Calculated properties

Compound  Space group  Case  Method  Remark  Hole effective mass (harmonic mean over directions) [m₀]
CuAsO4  C2/m  -  rev-vdW-DF2  -  4.374
C26H10F4S4  P2_1/c  at p = 1 GPa  GAM  doubtful  4.728
SnSSe  Ima2  -  r²SCAN+rVV10  doubtful  0.688
Ga6AlInAs7Sb  Cm  -  LAK  -  0.186
C4H12Sb10S8  P-1  at p = 2 GPa  r²SCAN+rVV10  -  1.000
LiSc2BiO6  R3  -  r²SCAN+rVV10+SOC  doubtful  1.928
Ca5B3O9F  Cm  +6.75% shear strain between [100] and [010]  MS1  doubtful  7.062
fcc Xe  -  -  rVV10  doubtful  1.129